{"formula": "IrH(PF₃)₄* → IrH(PF₃)₃* + PF₃* on Al/Ir-terminated IrAl(110)", "xc": "optB88-vdW//rev-vdW-DF2", "remark": "this method puts whole depositions too far uphill", "ΔE of reaction with adsorbates at infinite separation [eV]": -3.04}
{"formula": "non-crystalline SiO₂ with 4.1 surface OH groups per square nanometer", "case": "reaction Ru(chd)(CO)3 → Ru(chd)(CO)2* + CO (Ru(chd)(CO)3 = tricarbonyl(1,3-cyclohexadiene)ruthenium) at a full inhibitor layer of butylphosphonic acid (bound by BuPO3H2 + OH* → PC4H10O3* + H2O; 3.4 per nm²), less one molecule per cell,, slab cell with a surface area of 1.45 nm²", "xc": "ωB97M-V//r2SCAN+rVV10", "remark": "not checked against measurements; one patch of a glass that a learned potential made; the slab has a lower form", "reaction energy before product desorption, relative to the separated reactants [eV]": 0.65, "energy of the separated products relative to the separated reactants [eV]": 0.83}
{"formula": "TaI₅* + AlCl₂* -> TaI₄* + AlCl₂I* on Al-terminated Al₃Ta (110)", "xc": "RPBE//rev-vdW-DF2", "remark": "this method puts whole depositions too far uphill", "ΔE of reaction with adsorbates at infinite separation [eV]": -1.56}
{"formula": "Al–acac bond breaking (Al(acac)I* → AlI* + acac*) on the Al/Ni-terminated NiAl(110) slab", "case": "acac: acetylacetonate", "xc": "r2SCAN+rVV10//rev-vdW-DF2", "remark": "this method puts whole depositions too far uphill", "ΔE of reaction with adsorbates at infinite separation [eV]": 1.10}